DFT results

Ti2Fe3Pt4 [C2/m], (001) surface, 7.7 Å film by PBEsol+SOC → total magnetic moment per atom 0.95 Bohr magnetons per atom
LiAg4Zn4 [I4/mmm] by r²SCAN → formation energy -0.08 eV per atom
Sr2Pd4GeBi3 [P-4m2], neutral Sr vacancy, 30-atom cell, from the pure elements by HSE (remark: doubtful: it includes the strain energy of another functional's geometry) → formation energy 3.47 eV
TaOCl2Br [C2/m], Te substituting for Cl (2-fold site), 1 in 12 by optPBE-vdW → total spin moment per cell 1.002 μB, largest single-site spin moment (m_max) 0.465 μB